1. Si(100)-(2×1), with one F on each dimer atom, etch step (*Si)SiF3 + Cl(g) → *Si• + SiClF3(g) (Cl• breaking the last Si-Si back bond; once the site has reacted with 2 F2), 1.18 nm² cell: HSE06-D3(BJ)//r2SCAN+rVV10 (remark: not checked against measurements; its electronic state is in doubt) energy change on desorption of the gaseous product 0.44 eV